Simulation summary

[r²SCAN+rVV10] tetragonal CoSn₂Bi₃ (P4bm), spin-restricted: atomic volume = 26.0 Å³ per atom
[r2SCAN] tetragonal FePd₂Au (P4/mmm): magnetization M = 0.97 Bohr magnetons per atom
[r²SCAN+U+rVV10] orthorhombic TiTaF₇ (Pnnm) (remark: the magnetic order is undecided): largest atomic magnetic moment = 0.72 μ_B, J_s = 0.10 T, FM stabilisation energy against the most favourable competing order = 0.0 meV per magnetic atom
[HSE06] Cs4Ag2VPS8 (P1): atomic volume = 32.9 Å³ per atom
[r2SCAN] triclinic FeNi₂Au (P1̄): E_form = -0.06 eV per atom
[r²SCAN+U+rVV10] ZnNiSb2O5 (P1): energy above the convex hull of competing phases = 61 meV/atom
[r2SCAN] triclinic Zr₆ZnO (P1̄): calculated density = 6.67 g cm⁻³, energy above the convex hull of competing phases = 80 meV/atom, cohesive energy = 5.57 eV per atom, density of states at the Fermi level = 0.61 per eV per atom
[r²SCAN+U] AlCr7O12 (R3): magnetization M = 0.15 Bohr magnetons per atom
[PBEsol+DMFT at 600 K with a fixed double counting] rhombohedral Ga₂Nb₃S₆ (R32): magnetic-ion contribution to the states at the poorer edge of the DMFT gap (0 if there is no gap or a wide band sets it) = 0.00 %
[r²SCAN+rVV10] Zn4InP5 (P-1): atomic volume = 19.7 Å³ per atom
[the RPA on formation and cohesion (on r²SCAN's orbitals)] tetragonal SrSiN₂ (I4̄2d): ΔE_f^RPA = -1.26 eV per atom, cohesive energy E_coh from ACFDT-RPA = 5.14 eV per atom
[r2SCAN] monoclinic Ca₃RuCu₂ (P2₁/m): E_form = -0.07 eV per atom
[PBEsol] tetragonal La₃Cr₂N₆ (I4/mmm): computed energy band gap = 0.00 eV
[r²SCAN+rVV10] rhombohedral Ni₂BeAs₂ (R3m), spin-restricted: calculated density = 6.86 g cm⁻³, cohesive energy = 4.24 eV per atom, density of states at the Fermi level = 0.48 per eV per atom
[r²SCAN+U] BeTi2O4 (P21/c): calculated density = 4.03 g cm⁻³, energy above the convex hull of competing phases = 6 meV/atom
[r²SCAN+U+rVV10] trigonal FeMoCl₆ (P3̄1m): bulk elastic modulus = 16 GPa
[r2SCAN] monoclinic Sr₂CoSe₄ (P2₁/c): magnetization M = 0.00 Bohr magnetons per atom
[r²SCAN+rVV10] tetragonal Sc₃TiMnP₅ (P4/nmm) (remark: the magnetic order is undecided): magnetization M = 0.41 Bohr magnetons per atom
[r2SCAN] VPd6Sb (Fm-3m): E_form = -0.32 eV per atom
[diffusion Monte Carlo on cohesion (with LDA's fixed nodes, against r²SCAN+rVV10)] Sc2S3 (C2/m): DMC correction to E_coh = -0.32 eV per atom
[r2SCAN] orthorhombic SrNi₄BeSi₃ (Cmcm): calculated density = 5.55 g cm⁻³, energy above the convex hull of competing phases = 18 meV/atom, cohesive energy = 4.78 eV per atom, density of states at the Fermi level = 0.54 per eV per atom
[r2SCAN] orthorhombic TaIrSi (Pnma): E_form = -0.88 eV per atom
[r²SCAN+rVV10] tetragonal AlWO₅ (P4/nmm): atomic volume = 12.6 Å³ per atom
[r²SCAN+rVV10] monoclinic FePdSb₄ (P2/m): computed energy band gap = 0.00 eV